Compound & System & Method & Remark & Result \\
\hline
pristine monoclinic HfO₂(001) & surface Hf atom (bonded to 5 O, and to 2 F of the adsorbate; 1.1 Å below the adsorbate-free surface's top heavy atom) beside reacted NF3 (split into N (on O) and 3 × F (on Hf)), coverage 0.95 per nm² & r2SCAN ΔSCF on r2SCAN+rVV10 geometries & its lab check passed, but had no case like this; the surface is metastable, as it has a lower form; other products may be lower; less sure for a transition metal in a compound & ΔBE(Hf 4f7/2) vs. the substrate peak 0.43 eV; initial-state contribution to the substrate-referenced hafnium 4f7/2 binding-energy shift 0.17 eV; final-state component of the Hf 4f7/2 CLS (referenced to the substrate line) 0.26 eV \\
α-quartz SiO₂ & Ga–Cu complex (Ga_Si–Cuᵢ), charge +1, spin 1/2, about C1 symmetry, nucleus: Ga with 4 O at 1.74 to 1.91 Å, part of the defect, 2.8 Å from the atom with the most spin & r2SCAN on HSE06 geometries & the isotropic part lacks core polarization; in a test radical the isotropic part was over 25% off the all-electron value & A_iso(⁶⁹Ga) -16.3 MHz; axial hyperfine coupling constant b of ⁶⁹Ga (with A∥ = a + 2b) 0.44 MHz \\